Computed values

monoclinic indium vanadate (C2/m), (001) surface, against: SiC by band alignment (HSE06, as a correction to r2SCAN) (remark: from the mean of two faces 0.8 eV apart) -> CBO with respect to cubic SiC (HSE06) 0.14 eV, valence-band discontinuity ΔEv seen by holes from cubic SiC (HSE06 hybrid functional) 2.31 eV, HSE06 barrier height min(Φe, Φh) from SiC (cubic) 0.14 eV
Hg3Mo2O9 (P21/m), (001) surface by band alignment (HSE06, as a correction to r2SCAN) (remark: from the mean of two unlike faces) -> CBO with respect to cubic SiC (HSE06) 0.92 eV, valence-band discontinuity ΔEv seen by holes from cubic SiC (HSE06 hybrid functional) 0.53 eV, minimum band offset relative to cubic SiC at the most stable surface (HSE06) 0.53 eV
Ca₃MoO₆ (calcium molybdenum oxide) (R3̄), (112̄0) surface by band alignment (HSE06, as a correction to r2SCAN) (remark: from the mean of two faces 0.7 eV apart) -> CBO with respect to cubic SiC (HSE06) 2.20 eV, valence-band discontinuity ΔEv seen by holes from cubic SiC (HSE06 hybrid functional) -0.41 eV, minimum band offset relative to cubic SiC at the most stable surface (HSE06) -0.41 eV
gadolinium niobate (C2/c), (010) surface by band alignment (HSE06, as a correction to r2SCAN) -> CBO with respect to cubic SiC (HSE06) 1.28 eV, valence-band discontinuity ΔEv seen by holes from cubic SiC (HSE06 hybrid functional) 1.74 eV, minimum band offset relative to cubic SiC at the most stable surface (HSE06) 1.28 eV